When zirconium ditelluride (P63mc, #186) is calculated with r2SCAN+D3(BJ), the bulk modulus K is 25 GPa.
We ran MACE-MPA-0 (machine-learned potential) on Sr2CPNIBr (Pm) and found that its bulk modulus K is 28 GPa.
We ran PET-OMat-S (machine-learned potential) on As2 Cs1 H1 Mo1 O9 (P21/c, #14) and found that its bulk modulus K is 19 GPa.
When ordered Ti0.5Zr0.5Al2 (F-43m, #216) is calculated with PET-OMAD-S (machine-learned potential), the bulk modulus K is 106 GPa.